PBEsol + Boltzmann transport with a constant mean free path run on Li2CuSn (F-43m), r2SCAN structure (remark: not checked against measurements) finished: transverse orbital magnetoresistance ratio averaged over three axes for field times mean free path of 100 T nm = 0.58 %, transverse orbital magnetoresistance ratio averaged over three axes for field times mean free path of 1000 T nm = 21 %, orbital Δρ∥/ρ0 averaged over three axes at Bℓ = 100 T·nm = 0.50 %, orbital Δρ∥/ρ0 averaged over three axes at Bℓ = 1000 T·nm = 16 %
r2SCAN+rVV10 run on organosilicate glass (SiCOH) with CH2 as a quarter of its bridges (modelled as Si32C16O48H32), reaction Si-C + H2O → Si-OH + H-C of one molecule with one Si-C bond, at one 1.86 Å bond picked as typical, with the attacked Si bonded to 2 O and 2 C, and the leaving C to 2 H and 2 Si at angles of 108°, 110° and 118° to the bond, with the molecule beside it, before it reacts (remark: the glass is a bond-switching model) finished: distance between the attacked Si and the leaving C = 1.85 angstrom, separation between the Si under attack and the incoming molecule's O = 3.42 angstrom, O(molecule)–H(transferred) distance = 0.97 angstrom, internuclear distance r from the migrating H to the leaving-group C = 3.03 angstrom
transition-state theory on optB88-vdW//r2SCAN+rVV10 run on bare W(110), reaction Ta(NMe2)5 → Ta(NMe2)4* + NMe2* (Ta(NMe2)5 = pentakis(dimethylamido)tantalum) at a full inhibitor layer of (dimethylamino)trimethylsilane (bound by SiMe3(NMe2) → SiC5H14N* + ½ H2; 2.0 per nm²), 1.48 nm² cell, gas at 10 Pa (remark: not checked against measurements; a product has no bond to the surface, and might desorb; the inhibitors move aside, over an unknown barrier; with estimated vibrations) finished: log10 of the site-normalised net rate (s⁻¹) at 150 °C, parallel reactions not considered = -29.4, log10 of the site-normalised net rate (s⁻¹) at 250 °C, parallel reactions not considered = -25.0, log10 of the site-normalised net rate (s⁻¹) at 350 °C, parallel reactions not considered = -22.0
PBEsol run on Al (Fm-3m, no. 225), (701) facet, off-cut from (100), not reconstructed (remark: not checked against measurements) finished: E_surf = 1.16 J m-2 [observed: Al (Fm-3m): mean surface energy = 0.98 J/m² (crystal-vapor)]
PBEsol run on Co (P63/mmc, no. 194), cleavage along a (0001) plane doped with Te at Co sites, 1 Te per 4 primitive in-plane unit cells (planar density 4.78 × 10¹⁴ cm⁻²), electrically neutral cell, fracture plane between layers initially 1.98 Å apart finished: maximum atomic moment m_max at a rigid cleavage opening of 2.2 Å = 1.78 Bohr magnetons, maximum local magnetic moment at large rigid separation = 1.78 Bohr magnetons
a collision-limit estimate on CCSD(T)//PBE0-D3(BJ) run on gas-phase reaction HfBr3 → HfBr2 + Br (remark: not checked against measurements) finished: log₁₀ of the upper-bound high-pressure-limit rate coefficient in s⁻¹ at 200 °C = -30.8, log₁₀ of the upper-bound high-pressure-limit rate coefficient in s⁻¹ at 300 °C = -22.6, log₁₀ of the upper-bound high-pressure-limit rate coefficient in s⁻¹ at 400 °C = -16.9
r2SCAN with HSE06 band edges run on LiNbO3-type TaLiO3, Mg atom occupying a Ta lattice site (MgTa) (remark: the carriers may be the host's own; a charge may not be stable; the host's gap is unsure; the carriers probably lie mostly on the host's atoms) finished: transition level ε(3+/+) measured from the VBM = 0.93 eV, transition level ε(3+/+) measured down from the CBM = 4.51 eV
PBEsol on HSE06 geometries run on Si3N4-on-GaN heterostructure with (1-100) substrate orientation, mean line of the regular Si atoms inside the amorphous Si3N4 in a stack (remark: one small model of the interface; the frozen core made Si's shifts 12% too large in test molecules) finished: site-to-site standard deviation of the initial-state Si 2p binding energy shift = 0.34 eV
LAK on r2SCAN geometries run on amorphous In-Ga-Zn oxide (In:Ga:Zn = 5:1:3), O atom (bonded to 3 In and 1 Zn; 3.68 Å from the defect) at an O vacancy holding two H (charge +2; as one H on metal and a hydroxyl; the missing O was bonded to 3 In and 1 Ga; nearest metals Ga at 1.8 Å, In at 2.3 Å, In at 2.3 Å, In at 2.3 Å and In at 3.5 Å) (remark: such values missed their lab check; a learned potential made the glass) finished: ¹⁷O QCC (C_Q) = 3.24 MHz
rev-vdW-DF2//r2SCAN+rVV10 run on amorphous InGaZnO4 surface bearing 6.9 OH groups per nm², reaction O-H* + Ru(EtCp)2 → O-Ru(EtCp)* + EtCpH (Ru(EtCp)2 = bis(ethylcyclopentadienyl)ruthenium) at a full inhibitor layer of butanethiol (bound by BuSH + OH* → C4H9S* + H2O; 5.2 per nm²), less one molecule per cell,, in-plane cell area 1.16 nm² (remark: not checked against measurements; one patch of a glass that a learned potential made; the reference layer relaxed to a lower form; the slab has a lower form) finished: reaction energy from the separated reactants to the separated products = 2.34 eV
optB88-vdW//r2SCAN+rVV10 run on TiN (100), bare, reaction [C6H5N]H* + Mo(NMe2)4 → [C6H5N]Mo(NMe2)3* + HNMe2 (Mo(NMe2)4 = tetrakis(dimethylamido)molybdenum) at a full inhibitor layer of aniline (bound by aniline → C6H6N* + ½ H2; 4.5 per nm²), less one molecule per cell,, in-plane cell area 1.78 nm² (remark: not checked against measurements) finished: ΔETS (vs. separated reactants) = 1.22 eV, surface reaction barrier starting from the adsorbed state = 2.29 eV, adsorbed-product state energy with respect to the isolated reactants = 0.68 eV, reaction energy from the separated reactants to the separated products = 0.45 eV
HISS run on O vacancy with added H near the amorphous SiO2/amorphous InGaZnO4 interface (model 2), depth in a-InGaZnO4 = 6.4 Å, relative to interface 2 (remark: one site in one model; one charge is only metastable; the glass itself may hold the carrier; the passivant doesn't stay bonded at the defect; includes a wider rearrangement of the stack; the same calculation in HSE06 missed its lab check) finished: E(+3/+1) − EV, with EV of amorphous InGaZnO4 = 3.73 eV